LuCo₃Ge₂ (P6/mmm)
functional: DFT (PBE)
density: 9.58 g cm⁻³
energy relative to competing phases: 15 meV per atom
cohesive energy: 4.89 eV per atom
D(E_F): 0.44 per eV per atom

FeCrCl4 (P-1), double counting: fixed, kelvin: 600
functional: PBEsol+DMFT at 600 K with a fixed double counting, paramagnetic
largest screened local moment along one axis from paramagnetic DMFT: 4.0 Bohr magnetons
largest DMFT instantaneous on-site magnetic moment (z component): 4.02 Bohr magnetons

LaMgIn (P63/mmc), no spin
functional: r2SCAN meta-GGA
formation energy: -0.47 eV per atom

β-Ag₂Te, temperature: 300, doping: 20
functional: scattering in proportion to the density of states in r2SCAN with spin-orbit coupling
Seebeck coefficient at 300 K and an electron concentration of 10²⁰ cm⁻³ with a scattering rate proportional to the density of states: -36 μV K⁻¹
p-type Seebeck coefficient S (10²⁰ cm⁻³, 300 K, DOS-proportional scattering): 20 μV K⁻¹

Li₂MnSnS₄ (Pc)
functional: r2SCAN meta-GGA
calculated band-gap energy: 2.30 eV

Li₅ZnSnSb (R3m)
functional: HSE06 with spin-orbit coupling
calculated band-gap energy: 0.10 eV

HfRu₃B (Pm-3m)
functional: r2SCAN meta-GGA
net magnetization: 0.00 μB/atom

PbS (R3m)
functional: DFT (PBE)
net magnetization: 0.00 μB/atom

CeIrIn (P-62m)
functional: DFT (PBE)
calculated band-gap energy: 0.00 eV

Na₂RuTaO₆ (P2₁/c)
functional: r2SCAN+rVV10
formation energy: -2.17 eV per atom

TaFeCoGe (F-43m)
functional: r2SCAN meta-GGA
net magnetization: 0.50 μB/atom

SrZnO₂ (Pnma)
functional: TASK
calculated difference between the minimum direct gap and the fundamental gap with the TASK functional: 0.00 eV

Fe₃GaO₆ (Ima2)
functional: r2SCAN+U
V/N: 10.9 Å³/atom

KZnAs (I4₁md)
functional: r2SCAN+rVV10
formation energy: -0.44 eV per atom

AgMnF₄ (P-1)
functional: r2SCAN+U
formation energy: -2.25 eV per atom

Li3Cu2FeO6 (C2/m)
functional: r2SCAN+U
V/N: 8.8 Å³/atom

RbCuCd(CN)₄ (I-4m2)
functional: r2SCAN meta-GGA
formation energy: 0.26 eV per atom

Li₅Yb₂SnBi₂ (I4mm)
functional: r2SCAN+rVV10
formation energy: -0.70 eV per atom

SrMgSnTe₄ (I222)
functional: r2SCAN+rVV10
formation energy: -0.92 eV per atom

trigonal Rb₂GeF₆
functional: r2SCAN+rVV10
net magnetization: 0.00 μB/atom

VTcF6 (P312)
functional: r2SCAN+U
V/N: 14.7 Å³/atom

V₂SiO₄ (Fd-3m), element: V
functional: PBEsol+U+V
mean U_LR: 6.19 eV
mean linear-response V (metal–ligand): 0.87 eV
d character of the VBM (PBEsol+U+V): 77 %

Th₃ON₃Br (Cmcm)
functional: r2SCAN+rVV10
formation energy: -2.46 eV per atom

Rb₂ScF₅ (P4/mmm)
functional: r2SCAN+rVV10
density: 3.28 g cm⁻³
energy relative to competing phases: 55 meV per atom
cohesive energy: 4.97 eV per atom

C₃H₄SeS (P-1)
functional: r2SCAN+rVV10
V/N: 13.4 Å³/atom

BiTeCl (P3m1), gap: HSE06, wavelength: 589, thickness: 500
functional: r2SCAN+D4 with independent particles and HSE06's gap, at 589 nm
589 nm refractive index: 3.50
birefringence at a wavelength of 589 nm: 0.592

KCrTe2 (R3m)
functional: r2SCAN meta-GGA
V/N: 29.7 Å³/atom

Hf2Pd2In (P4/mbm)
functional: DFT (PBE)
V/N: 19.4 Å³/atom

Cs₂Cr₃Se₄ (Fmm2)
functional: DFT (PBE)
formation energy: -0.69 eV per atom

AgCl₆ (R-3)
functional: DFT (PBE)
formation energy: -0.03 eV per atom

LiErS2 (P63mc)
functional: HSE06 hybrid DFT
remark: 4f levels left out
calculated direct band gap: 3.68 eV

PbMoCl₆ (C2)
functional: r2SCAN+U+rVV10
largest site-resolved magnetic moment: 1.90 Bohr magnetons
saturation magnetisation μ_0M_s: 0.11 T
FM stabilisation energy against the most favourable competing order: 2 meV per magnetic atom